Relaxed structures from a DFT study of these cases:
- bulk polar (Pca21) Hf0.5Zr0.5O2; ordered alloy, stress-free
- bulk rock-salt TiN; stress-free
- a shorted capacitor of polar (Pca21) Hf0.5Zr0.5O2 (001) between Ti-ended TiN(111) electrodes; 8 cation planes thick, ordered alloy, rock-salt TiN strained to fit the film, abrupt single-domain model

They can include metastable forms, forms that only their symmetry keeps from distorting, and reference structures, such as a clean host or a free molecule. Many lattices were held, and may come from another functional. Learned potentials proposed many of the starting structures, and made any amorphous part.

A periodic stack of film and electrode (24 Hf, 30 N, 97 O, 40 Ti and 24 Zr atoms), relaxed in r2SCAN+rVV10 with its third lattice vector free:
215
Lattice="5.2453 0 0 0.0046 15.1053 0 0.9101 -7.6949 29.9484" pbc="T T T"
Zr 2.619 12.516 0.041
O 0.839 1.446 0.711
O 3.501 5.889 0.685
O 0.873 6.511 0.735
O 3.463 0.786 0.809
O 3.524 10.922 0.808
O 0.884 11.471 0.772
O 4.109 3.441 1.035
O 1.474 3.872 1.051
O 4.136 8.499 1.115
O 1.487 13.899 1.1
O 1.496 8.887 1.213
O 4.162 13.552 1.183
Hf 0.212 2.471 2.398
Zr 2.839 4.845 2.391
Zr 2.848 -0.202 2.485
Hf 0.252 7.518 2.463
Zr 2.861 9.87 2.498
Hf 0.237 12.537 2.46
O 1.941 1.476 3.189
O 4.601 5.85 3.189
O 1.974 6.509 3.204
O 1.994 11.557 3.22
O 4.591 0.835 3.252
O 4.63 10.878 3.258
O 3.884 3.48 3.643
O 1.245 3.836 3.649
O 3.922 8.493 3.71
O 1.276 8.872 3.747
O 3.911 13.531 3.73
O 1.256 13.903 3.708
Hf 5.145 4.815 4.943
Hf 5.139 -0.218 4.992
Zr 2.522 2.461 4.951
Zr 2.529 7.494 4.998
Hf 5.156 9.85 5.012
Zr 2.532 12.535 5.009
O 3.389 0.765 5.71
O 0.773 1.45 5.732
O 3.404 5.8 5.694
O 0.771 6.485 5.734
O 3.399 10.833 5.722
O 0.779 11.52 5.763
O 4.112 3.445 6.207
O 1.467 3.829 6.202
O 4.107 -1.589 6.273
O 1.458 -1.205 6.258
O 4.108 8.48 6.262
O 1.47 8.86 6.273
Zr 2.852 -0.215 7.523
Hf 5.472 2.471 7.493
Zr 2.845 4.815 7.491
Hf 0.241 7.513 7.516
Zr 2.856 9.868 7.534
Hf 0.244 12.551 7.537
O 1.98 1.485 8.218
O 4.603 5.843 8.247
O 1.978 6.515 8.25
O 4.596 0.801 8.274
O 4.623 10.864 8.272
O 1.998 11.567 8.251
O 3.911 3.463 8.745
O 1.267 3.842 8.733
O 3.92 -1.578 8.811
O 1.276 -1.188 8.803
O 3.924 8.498 8.8
O 1.278 8.875 8.806
Zr 2.541 2.432 10.027
Hf 5.162 4.823 10.004
Zr 2.522 -2.549 10.08
Hf 5.124 -0.228 10.07
Zr 2.534 7.512 10.051
Hf 5.151 9.85 10.059
O 0.75 1.467 10.739
O 3.423 5.836 10.76
O 0.802 6.472 10.849
O 3.409 10.843 10.791
O 0.782 11.524 10.786
O 3.422 0.793 10.851
O 1.476 3.829 11.24
O 1.445 -1.196 11.339
O 4.111 3.485 11.253
O 4.125 8.485 11.348
O 1.482 8.864 11.347
O 4.085 -1.582 11.367
Hf 5.463 2.498 12.508
Zr 2.844 4.831 12.531
Hf 5.49 -2.572 12.58
Hf 5.516 7.529 12.599
Zr 2.891 9.861 12.606
Zr 2.835 -0.255 12.707
O 1.911 1.492 13.172
O 2.009 11.553 13.333
O 4.587 5.881 13.353
O 1.951 6.472 13.446
O 4.656 10.817 13.352
O 4.502 0.951 13.546
O 3.946 3.5 13.749
O 1.307 3.836 13.722
O 1.204 -1.191 13.842
O 4.005 -1.701 13.885
O 3.982 8.457 13.906
O 1.365 8.889 13.899
Zr 2.657 2.253 14.949
Hf 5.221 4.781 15.015
Zr 2.471 -2.443 15.117
Hf 5.147 9.811 15.132
Hf 4.883 -0.233 15.192
Zr 2.525 7.509 15.189
O 3.838 -3.933 16.03
O 1.053 1.146 16.011
O 1.192 -3.914 16.067
O 1.392 3.524 16.143
O 3.873 6.161 16.092
O 4.006 3.668 16.207
O 1.214 6.074 16.165
O 1.041 -1.444 16.343
O 1.226 8.659 16.433
O 3.892 8.669 16.415
O 3.823 1.2 16.468
O 3.776 -1.472 16.587
Zr 2.319 -0.045 17.221
Hf 5.155 -2.889 17.43
Hf 5.161 7.283 17.369
Hf 5.291 2.601 17.459
Zr 2.563 4.833 17.455
Zr 2.59 9.989 17.552
O 0.804 -4.509 18.672
O 3.475 -3.246 18.693
O 0.93 1.213 18.739
O 3.558 2.819 18.747
N 0.857 4.225 18.674
O 0.784 -1.683 18.884
O 3.395 -0.179 18.954
Ti 4.368 4.487 19.848
Ti 4.306 -4.748 19.989
Ti 1.877 2.881 19.965
Ti 1.612 5.801 19.996
Ti 1.61 8.931 20.037
Ti 1.721 -3.212 20.07
Ti 4.244 -1.715 20.133
Ti 4.217 1.267 20.105
Ti 4.227 7.377 20.068
Ti 1.663 -0.181 20.168
O 5.216 2.819 21.104
N 2.574 4.353 21.148
N 5.154 5.889 21.138
N 2.482 7.387 21.098
N 2.538 -4.715 21.188
N 5.17 -3.218 21.176
N 2.524 -1.693 21.239
N 5.138 -0.201 21.222
N 2.526 1.33 21.221
N 5.13 8.891 21.157
Ti 3.406 5.861 22.298
Ti 0.787 7.387 22.317
Ti 3.387 8.896 22.345
Ti 0.754 -4.71 22.38
Ti 3.402 -3.205 22.398
Ti 0.81 -1.701 22.396
Ti 3.423 -0.17 22.405
Ti 0.864 1.248 22.414
Ti 3.331 2.832 22.379
Ti 0.785 4.437 22.365
N 4.292 4.351 23.539
N 4.278 -4.715 23.613
N 1.658 -3.215 23.627
N 4.288 -1.703 23.631
N 4.299 1.331 23.596
N 1.666 2.845 23.565
N 1.651 5.869 23.56
N 4.269 7.383 23.573
N 1.646 8.893 23.59
N 1.662 -0.187 23.653
Ti 5.155 -6.217 24.833
Ti 5.155 2.838 24.804
Ti 2.558 4.366 24.792
Ti 5.125 5.878 24.797
Ti 2.516 7.374 24.806
Ti 2.537 -4.717 24.855
Ti 5.154 -3.212 24.88
Ti 2.529 -1.687 24.88
Ti 5.149 -0.192 24.896
Ti 2.556 1.324 24.869
N 3.381 -6.226 26.029
N 3.447 2.85 25.979
N 0.823 4.358 25.956
N 3.396 5.866 25.983
N 5.99 7.39 26.025
N 0.811 -4.705 26.051
N 3.428 -3.217 26.096
N 6.016 -1.685 26.076
N 3.407 -0.187 26.075
N 6.023 1.322 26.063
Ti 4.32 4.344 27.046
Ti 1.681 -3.179 27.141
Ti 1.714 2.853 27.07
Ti 1.66 5.877 27.071
Ti 4.199 7.373 27.134
Ti 1.595 -6.203 27.177
Ti 4.324 -4.766 27.157
Ti 4.295 -1.702 27.191
Ti 1.689 -0.185 27.223
Ti 4.242 1.357 27.191
O 2.605 4.384 28.243
O 5.235 2.934 28.265
O 5.142 -6.374 28.421
O 2.364 7.303 28.411
O 2.381 1.409 28.521
O 5.038 5.879 28.463
Hf 6.017 7.295 29.848
Zr 3.481 -5.277 29.87
Hf 6.097 -2.781 29.907
Zr 3.458 -0.198 29.885
Hf 6.127 2.155 29.94
